DFT results

formula, case, method, remark, e33 [C/m2], e31 [C/m2], e32 [C/m2], e15 [C/m2], e24 [C/m2]
"silicon-doped Hf0.5Zr0.5O2 in the polar Pca2_1 phase, Si on 3.12% of cation sites", "stress-free, one quasi-random Zr16Hf15SiO64 cell, single domain, axis 1 the long one and 3 along the polarization as counted from fluorite", DFT-r2SCAN, not checked against measurements, -1.14, -1.83, -1.60, -0.24, 0.73